Relaxed structures from a DFT study of Fe on B's site at the As core of the 90° Shockley partial in BAs (F-43m)

They can include metastable forms and reference structures, such as a clean host or a free molecule. Learned potentials proposed many of the starting structures, and made any amorphous part.

The defect in the dipole's cell (As288B287Fe, charge -3, net moment 2 μB), relaxed in r2SCAN:
576
Lattice="16.5858 -16.6472 0.0114 18.557 16.6472 -0.0169 0 0 13.5337" pbc="T T T"
As 17.328 -14.206 0.034
B 19.239 -13.498 0.031
As 13.287 -11.435 0.019
As 19.151 -11.429 0.021
B 15.238 -10.735 0.021
B 21.065 -10.712 0.014
As 9.285 -8.672 0.01
As 15.203 -8.653 0.016
As 21.032 -8.663 0.01
B 17.159 -7.966 0.016
As 17.176 -5.891 0.016
As 22.966 -5.948 0.001
B 24.906 -5.321 0.009
B 7.255 -5.168 0.01
B 13.264 -5.169 0.011
B 19.136 -5.207 0.014
As 24.91 -3.305 0.008
As 30.595 -3.175 0.026
As 7.187 -3.077 0.006
As 13.342 -3.084 0.012
As 19.216 -3.134 0.018
B 21.178 -2.458 0.015
B 3.208 -2.429 0.032
B 15.356 -2.413 0.014
As 21.369 -0.381 0.029
As 32.27 -0.362 0.044
As 15.577 -0.339 0.028
B 17.563 0.349 0.015
B 23.344 0.252 0.04
As 23.767 2.327 0.007
As 17.802 2.422 0.014
As 29.98 2.402 0.026
As 6.492 2.488 0.01
As 12.066 2.555 0.026
B 19.795 3.111 0.014
B 31.928 3.131 0.012
B 14.004 3.179 0.011
As 14.079 5.23 0.007
As 19.898 5.188 0.009
B 16.022 5.908 0.007
B 21.884 5.867 0.01
B 27.851 5.858 -0.004
As 16.05 7.97 0.007
As 21.909 7.955 0.006
B 12.186 8.652 0.004
B 17.993 8.664 0.005
B 23.878 8.653 0.003
As 12.166 10.697 0.008
As 17.969 10.736 0.007
As 23.857 10.75 0.002
B 14.083 11.41 0.005
B 19.909 11.433 0.006
As 19.829 13.51 0.012
B 15.908 14.196 0.014
As 2.991 -0.337 0.08
B 30.271 0.314 0.081
B 0.997 0.354 0.057
B 6.742 0.393 0.083
B 11.605 0.572 0.3
B 9.952 0.566 0.995
As 9.33 2.542 1.528
As 10.303 -3.003 1.593
B 7.362 5.964 1.644
As 14.401 -14.21 1.72
B 16.329 -13.501 1.721
As 16.235 -11.429 1.713
As 22.04 -11.401 1.696
B 12.275 -10.742 1.708
B 18.169 -10.735 1.711
As 18.133 -8.665 1.707
As 23.929 -8.654 1.678
As 12.251 -8.648 1.7
B 8.293 -7.961 1.705
B 14.218 -7.953 1.709
B 20.071 -7.973 1.704
B 25.873 -8.006 1.693
As 25.862 -5.98 1.698
As 14.233 -5.865 1.71
As 20.085 -5.912 1.705
As 8.29 -5.836 1.696
B 27.769 -5.257 1.703
B 16.212 -5.189 1.71
B 22.028 -5.242 1.697
B 10.28 -5.12 1.65
As 22.093 -3.184 1.703
As 27.723 -3.192 1.708
As 4.239 -3.103 1.723
As 16.293 -3.111 1.715
B 24.032 -2.547 1.704
B 29.621 -2.481 1.71
B 6.196 -2.364 1.734
B 12.386 -2.35 1.687
B 18.277 -2.428 1.711
As 24.285 -0.491 1.7
As 18.464 -0.352 1.72
As 29.223 -0.438 1.722
Fe 26.639 0.031 1.703
B 20.445 0.331 1.711
B 33.219 0.35 1.712
B 14.697 0.366 1.731
As 14.904 2.441 1.705
As 20.75 2.4 1.704
As 26.895 2.367 1.677
As 3.64 2.453 1.715
B 16.868 3.126 1.706
B 22.798 3.058 1.7
B 28.903 3.087 1.698
B 5.517 3.192 1.693
B 11.181 3.308 1.686
As 16.969 5.199 1.699
As 22.871 5.152 1.697
As 28.868 5.173 1.692
As 11.206 5.311 1.691
B 24.875 5.82 1.692
B 13.143 5.941 1.694
B 18.933 5.89 1.699
As 24.883 7.946 1.692
As 13.155 7.98 1.693
As 18.966 7.967 1.697
B 15.085 8.669 1.695
B 20.926 8.661 1.696
As 15.058 10.728 1.695
As 20.906 10.745 1.698
B 16.983 11.429 1.696
B 22.861 11.457 1.696
As 16.899 13.499 1.697
B 18.816 14.203 1.699
As 18.605 16.295 1.709
As 12.731 -0.281 1.771
B 3.965 0.374 1.78
As 6.032 -0.266 1.875
As 9.847 -0.236 3.033
B 9.403 -2.296 3.294
B 30.284 0.311 3.344
B 8.351 3.277 3.251
As 8.332 5.298 3.314
As 17.328 -14.205 3.413
B 19.239 -13.494 3.413
As 13.288 -11.438 3.4
As 19.15 -11.429 3.403
B 15.239 -10.737 3.403
B 21.069 -10.725 3.395
As 9.282 -8.676 3.397
As 15.205 -8.656 3.399
As 21.034 -8.671 3.393
B 17.16 -7.968 3.399
B 22.964 -7.989 3.378
B 11.253 -7.944 3.387
As 22.965 -5.952 3.389
As 17.179 -5.893 3.399
As 11.257 -5.828 3.372
B 24.905 -5.327 3.39
B 13.252 -5.154 3.402
B 19.137 -5.207 3.397
B 7.307 -5.108 3.398
As 24.908 -3.31 3.4
As 30.598 -3.176 3.391
As 13.309 -3.06 3.413
As 19.22 -3.134 3.397
As 7.294 -2.972 3.396
B 21.181 -2.458 3.392
B 3.19 -2.433 3.406
B 15.338 -2.406 3.412
As 21.376 -0.383 3.384
As 32.28 -0.362 3.384
As 2.963 -0.34 3.425
B 23.35 0.25 3.366
B 0.983 0.354 3.408
B 11.792 0.398 3.447
B 17.55 0.351 3.427
As 23.765 2.322 3.392
As 17.802 2.424 3.4
As 29.98 2.399 3.375
As 12.029 2.483 3.374
As 6.471 2.556 3.399
B 25.881 2.981 3.392
B 13.98 3.143 3.393
B 19.797 3.113 3.393
B 31.928 3.128 3.389
As 25.862 5.11 3.404
As 14.066 5.21 3.384
As 19.901 5.192 3.389
B 16.015 5.895 3.389
B 21.889 5.872 3.384
B 27.851 5.853 3.386
B 10.252 5.969 3.375
As 10.25 7.992 3.382
As 16.044 7.962 3.385
As 21.918 7.966 3.384
B 12.187 8.657 3.377
B 17.988 8.658 3.388
B 23.894 8.671 3.381
As 12.169 10.7 3.377
As 17.964 10.732 3.386
As 23.885 10.783 3.382
B 14.085 11.41 3.386
B 19.902 11.429 3.387
As 19.818 13.505 3.388
B 15.913 14.196 3.383
B 26.801 -2.617 3.496
As 15.549 -0.332 3.452
B 6.926 0.561 3.7
As 26.539 -0.619 3.824
B 8.57 0.557 4.407
As 9.191 2.522 4.93
As 10.29 -3.002 5.045
As 24.259 -0.567 4.987
B 7.37 5.951 5.032
As 14.394 -14.217 5.102
B 16.325 -13.508 5.105
As 16.233 -11.433 5.097
As 22.037 -11.392 5.094
B 12.283 -10.746 5.091
B 18.168 -10.737 5.096
As 12.253 -8.651 5.081
As 18.132 -8.666 5.092
As 23.934 -8.658 5.065
B 8.291 -7.962 5.088
B 14.221 -7.956 5.089
B 20.07 -7.975 5.086
B 25.872 -7.994 5.083
As 25.87 -5.967 5.09
As 14.237 -5.87 5.088
As 20.083 -5.915 5.088
As 8.288 -5.841 5.087
B 27.812 -5.325 5.101
B 16.217 -5.192 5.09
B 22.022 -5.247 5.081
B 10.273 -5.121 5.069
As 27.794 -3.304 5.118
As 22.076 -3.197 5.086
As 4.218 -3.121 5.088
As 16.305 -3.115 5.093
B 24.004 -2.584 5.079
B 29.649 -2.496 5.091
B 6.153 -2.368 5.086
B 18.291 -2.427 5.091
B 12.337 -2.345 5.126
As 18.502 -0.352 5.1
As 29.498 -0.394 5.082
B 20.484 0.335 5.083
B 33.219 0.343 5.085
B 3.844 0.37 5.128
As 26.998 2.331 5.106
As 14.89 2.441 5.095
As 20.751 2.407 5.081
As 3.636 2.459 5.095
B 16.865 3.122 5.089
B 22.782 3.075 5.065
B 28.962 3.086 5.088
B 5.521 3.212 5.095
B 11.13 3.178 5.061
As 11.178 5.237 5.061
As 16.967 5.198 5.083
As 22.864 5.165 5.074
As 28.882 5.173 5.078
B 13.123 5.904 5.071
B 18.934 5.886 5.081
B 24.859 5.856 5.073
As 13.145 7.955 5.068
As 18.965 7.963 5.079
As 24.875 7.962 5.075
B 15.081 8.651 5.075
B 20.925 8.654 5.078
As 15.06 10.711 5.071
As 20.901 10.738 5.077
B 16.983 11.425 5.077
B 22.853 11.444 5.074
As 16.904 13.499 5.075
B 18.824 14.202 5.081
As 18.624 16.296 5.089
As 5.796 -0.286 5.177
As 12.499 -0.256 5.248
B 14.58 0.373 5.156
B 27.544 0.292 5.251
As 8.674 -0.265 6.412
B 9.132 -2.326 6.669
B 23.454 0.285 6.738
As 23.761 2.356 6.742
B 25.839 3.016 6.745
B 8.347 3.256 6.663
As 8.323 5.282 6.718
As 17.331 -14.205 6.799
B 19.241 -13.497 6.797
As 13.287 -11.444 6.787
As 19.154 -11.426 6.788
B 15.238 -10.738 6.789
B 21.069 -10.707 6.781
As 9.283 -8.678 6.781
As 15.203 -8.655 6.784
As 21.039 -8.655 6.778
B 11.256 -7.959 6.769
B 17.161 -7.965 6.784
B 22.973 -7.971 6.76
As 11.27 -5.852 6.753
As 17.179 -5.889 6.784
As 22.982 -5.926 6.77
B 24.923 -5.277 6.78
B 7.253 -5.166 6.777
B 13.263 -5.171 6.779
B 19.141 -5.202 6.781
As 24.955 -3.234 6.779
As 30.628 -3.202 6.771
As 7.185 -3.076 6.773
As 13.342 -3.085 6.781
As 19.226 -3.127 6.786
B 26.886 -2.61 6.802
B 3.208 -2.429 6.795
B 15.357 -2.413 6.783
B 21.194 -2.449 6.778
As 21.431 -0.375 6.755
As 32.325 -0.369 6.795
As 2.99 -0.338 6.842
As 15.585 -0.339 6.8
B 17.579 0.349 6.788
B 30.365 0.293 6.797
B 0.996 0.354 6.815
As 17.807 2.423 6.782
As 29.995 2.368 6.786
As 6.491 2.487 6.777
As 12.066 2.554 6.793
B 19.803 3.108 6.778
B 31.936 3.123 6.785
B 14.004 3.18 6.777
As 25.853 5.131 6.754
As 14.079 5.23 6.77
As 19.899 5.187 6.775
B 27.846 5.845 6.765
B 10.25 5.946 6.752
B 16.023 5.908 6.772
B 21.885 5.864 6.771
As 10.251 7.975 6.757
As 16.05 7.97 6.77
As 21.909 7.955 6.771
B 12.197 8.622 6.765
B 17.993 8.663 6.77
B 23.876 8.657 6.768
As 12.189 10.651 6.768
As 17.969 10.736 6.77
As 23.855 10.753 6.768
B 14.098 11.387 6.763
B 19.909 11.433 6.771
As 19.829 13.509 6.774
B 15.932 14.187 6.772
B 6.74 0.393 6.85
As 27.175 -0.604 6.968
B 11.604 0.571 7.067
B 9.952 0.566 7.762
As 9.329 2.54 8.295
As 23.93 -8.653 8.445
B 10.279 -5.12 8.417
As 10.302 -3.003 8.359
B 7.362 5.965 8.411
As 14.414 -14.215 8.487
B 16.337 -13.501 8.488
As 16.239 -11.428 8.48
As 22.041 -11.4 8.463
B 12.259 -10.782 8.475
B 18.174 -10.73 8.478
As 12.237 -8.67 8.467
As 18.139 -8.658 8.474
B 8.292 -7.959 8.471
B 14.212 -7.966 8.476
B 20.079 -7.961 8.47
B 25.87 -8.005 8.461
As 25.869 -5.977 8.466
As 14.23 -5.872 8.477
As 20.098 -5.896 8.471
As 8.289 -5.835 8.463
B 27.809 -5.356 8.471
B 16.212 -5.192 8.477
B 22.047 -5.216 8.464
As 27.807 -3.347 8.474
As 4.236 -3.102 8.489
As 16.296 -3.111 8.482
As 22.122 -3.148 8.469
B 29.688 -2.573 8.475
B 24.077 -2.491 8.47
B 6.193 -2.364 8.5
B 12.386 -2.35 8.453
B 18.286 -2.427 8.478
As 29.43 -0.538 8.478
As 18.505 -0.353 8.486
As 24.285 -0.415 8.469
As 12.731 -0.28 8.538
B 20.522 0.333 8.476
B 26.215 0.274 8.469
B 33.243 0.345 8.48
B 3.96 0.374 8.548
B 14.698 0.367 8.498
As 26.749 2.308 8.463
As 14.906 2.444 8.472
As 20.765 2.404 8.47
As 3.64 2.453 8.482
B 28.882 2.969 8.466
B 16.872 3.127 8.473
B 22.803 3.061 8.467
B 5.517 3.192 8.46
B 11.18 3.306 8.453
As 28.834 5.113 8.46
As 16.969 5.201 8.466
As 22.87 5.157 8.464
As 11.207 5.307 8.458
B 24.868 5.839 8.46
B 13.147 5.932 8.461
B 18.934 5.889 8.466
As 13.163 7.964 8.461
As 18.965 7.967 8.464
As 24.878 7.957 8.458
B 15.09 8.662 8.463
B 20.926 8.659 8.463
As 15.068 10.719 8.463
As 20.905 10.745 8.465
B 16.989 11.424 8.464
B 22.859 11.459 8.462
As 16.911 13.493 8.465
B 18.824 14.201 8.467
As 18.619 16.294 8.477
As 6.029 -0.266 8.642
As 9.847 -0.235 9.799
As 27.172 -0.598 9.975
B 8.35 3.276 10.018
B 22.973 -7.973 10.143
As 11.257 -5.83 10.137
B 26.884 -2.605 10.145
B 9.403 -2.295 10.06
As 29.996 2.368 10.15
As 12.03 2.483 10.141
As 8.332 5.296 10.08
B 10.252 5.966 10.14
As 10.253 7.987 10.147
B 23.891 8.678 10.148
As 23.883 10.788 10.148
As 17.331 -14.204 10.183
B 19.241 -13.492 10.181
As 13.288 -11.446 10.166
As 19.153 -11.425 10.17
B 15.239 -10.74 10.168
B 21.073 -10.719 10.161
As 9.282 -8.678 10.16
As 15.205 -8.658 10.165
As 21.041 -8.661 10.159
B 17.162 -7.967 10.165
B 11.251 -7.947 10.153
As 17.182 -5.89 10.164
As 22.981 -5.928 10.154
B 24.922 -5.279 10.153
B 13.251 -5.156 10.168
B 19.142 -5.201 10.162
B 7.306 -5.106 10.164
As 24.955 -3.235 10.161
As 30.629 -3.199 10.181
As 13.309 -3.06 10.178
As 19.229 -3.127 10.163
As 7.293 -2.971 10.162
B 3.189 -2.433 10.176
B 15.339 -2.405 10.176
B 21.196 -2.449 10.163
As 21.433 -0.375 10.192
As 32.326 -0.368 10.167
As 2.962 -0.341 10.197
As 15.556 -0.331 10.213
B 23.454 0.287 10.199
B 30.364 0.293 10.161
B 0.982 0.354 10.184
B 11.791 0.398 10.212
B 17.565 0.352 10.187
As 17.807 2.424 10.166
As 23.762 2.357 10.192
As 6.47 2.555 10.166
B 25.839 3.02 10.179
B 13.98 3.144 10.161
B 19.804 3.11 10.162
B 31.936 3.122 10.15
As 25.852 5.134 10.166
As 14.067 5.209 10.155
As 19.902 5.191 10.157
B 27.846 5.846 10.152
B 16.015 5.895 10.158
B 21.89 5.871 10.156
As 16.045 7.963 10.157
As 21.917 7.967 10.153
B 12.198 8.63 10.152
B 17.989 8.658 10.157
As 12.189 10.658 10.154
As 17.964 10.732 10.158
B 14.099 11.39 10.163
B 19.902 11.429 10.157
As 19.818 13.505 10.159
B 15.934 14.188 10.159
B 6.925 0.561 10.467
B 8.57 0.557 11.174
B 27.535 0.302 11.692
As 9.191 2.522 11.696
As 23.935 -8.657 11.829
As 12.253 -8.65 11.846
B 25.872 -7.992 11.842
As 25.87 -5.965 11.846
B 27.809 -5.317 11.844
B 22.021 -5.248 11.847
B 10.273 -5.12 11.834
As 27.79 -3.292 11.834
As 10.29 -3.002 11.81
As 26.997 2.344 11.818
B 28.963 3.09 11.841
B 11.13 3.178 11.828
As 11.178 5.237 11.829
As 28.883 5.177 11.841
B 13.123 5.904 11.846
B 18.934 5.886 11.849
B 24.857 5.866 11.842
B 7.37 5.952 11.796
As 13.145 7.956 11.849
As 18.965 7.963 11.848
As 24.873 7.968 11.839
B 20.925 8.654 11.846
As 20.902 10.738 11.845
B 22.853 11.444 11.843
As 14.394 -14.217 11.873
B 16.325 -13.508 11.872
As 16.233 -11.433 11.864
As 22.037 -11.392 11.861
B 12.284 -10.744 11.854
B 18.168 -10.737 11.861
As 18.131 -8.666 11.857
B 8.29 -7.96 11.852
B 14.221 -7.956 11.854
B 20.07 -7.976 11.852
As 14.238 -5.87 11.853
As 20.082 -5.916 11.853
As 8.288 -5.84 11.851
B 16.217 -5.192 11.855
As 22.074 -3.198 11.853
As 4.218 -3.121 11.858
As 16.305 -3.115 11.858
B 24.002 -2.587 11.86
B 29.647 -2.492 11.86
B 6.153 -2.368 11.854
B 18.291 -2.427 11.856
B 12.337 -2.344 11.891
As 18.501 -0.352 11.864
As 29.488 -0.391 11.875
As 5.796 -0.286 11.946
B 20.483 0.336 11.864
B 33.215 0.344 11.882
B 3.844 0.37 11.899
B 14.58 0.373 11.917
As 14.89 2.441 11.861
As 20.751 2.408 11.859
As 3.636 2.459 11.863
B 16.865 3.122 11.855
B 22.781 3.077 11.868
B 5.521 3.212 11.862
As 16.967 5.198 11.851
As 22.863 5.168 11.852
B 15.081 8.651 11.85
As 15.059 10.712 11.854
B 16.982 11.426 11.852
As 16.903 13.5 11.858
B 18.823 14.203 11.857
As 18.622 16.296 11.873
As 24.243 -0.57 11.951
As 12.499 -0.256 12.012
As 26.504 -0.589 13.114
As 8.675 -0.265 13.178
B 9.133 -2.326 13.435
B 8.347 3.257 13.43
B 11.259 -7.953 13.534
B 22.964 -7.985 13.525
As 11.271 -5.849 13.518
B 26.799 -2.593 13.459
B 25.88 3.011 13.525
As 25.859 5.127 13.508
As 8.323 5.284 13.484
B 10.25 5.95 13.517
As 10.249 7.981 13.521
